Computed values

According to PBE, CrMnO$_{4}$ (space group Cmmm) (uniaxially strained by +2.4% along [001], zero transverse strain) has a N(E) within ~0.2 eV of E$_{F}$ of 0.287 states/eV per atom, a spin polarisation of the electronic states near the Fermi level of -80.07 %, a highest spin moment of any atom of 2.532 μB, an E$_{strained}$ − E$_{unstrained}$ of 6.994 meV/atom and a uniaxial stress (+ tensile, − compressive) of 10.23 GPa. According to r2SCAN, W$_{7}$Nb (space group P-4m2) has a ρ of 17.45 g/cm³, an average distance from each atom to its closest neighbor of 2.611 angstrom, a unit cell dimension a of 5.088 angstrom, a lattice constant c of 5.071 angstrom and a ⟨d$_{NN}$⟩ (Nb site, 14-fold coordination) of 2.955 angstrom. According to SevenNet-l3i5 (machine-learned potential), ordered RuNi$_{3}$Ge$_{0.5}$Si$_{1.5}$ (space group Pm) has a wavenumber of the lowest-lying optical phonon at the Brillouin zone centre (negative if imaginary) of 86.97 cm⁻¹. At the HSE06@PBE level, γ-Ge$_{3}$N$_{4}$ shows a calculated direct gap E$_{g}$,dir of 3.388 eV. At the PET-OMat-S (machine-learned potential) level, TiCr2NbO8 (space group Cmmm) shows a wavenumber of the lowest-lying optical phonon at the Brillouin zone centre (negative if imaginary) of -150.4 cm⁻¹. At the PBE level, Ga$_{5}$AlN$_{6}$ (space group P3m1) (biaxial ε$_{∥}$ = +1.2%, (0001) plane) shows an E$_{strained}$ − E$_{unstrained}$ of 4.100 meV/atom and an average in-plane stress (tensile positive) of 4.558 GPa. At the SevenNet-0 (machine-learned potential) level, CdMnTe$_{2}$ (space group P3m1) (remark: not the ground state) shows a cell volume per atom of 34.2 Å³ per atom. At the PET-OMat-S (machine-learned potential) level, ordered SnSe$_{0.5}$S$_{0.5}$ (space group P4/mmm) shows a cell volume per atom of 26.4 Å³ per atom. According to PBE, a sheet of NbWS2Se2 (remark: doubtful) has a work function φ of 5.35 eV. At the LDA level, InB$_{3}$N$_{2}$As$_{2}$ (space group R3m) (16 GPa) shows a cell volume per atom of 10.9 Å³ per atom. At the HSEsol level, In$_{3}$V$_{3}$N$_{8}$ (space group P-6) shows a calculated band gap of 0.92 eV. At the LDA level, a two-dimensional structure of TiVSe$_{2}$Te$_{2}$ (under an in-plane biaxial strain of -2%) (remark: doubtful) shows a work function φ of 4.68 eV.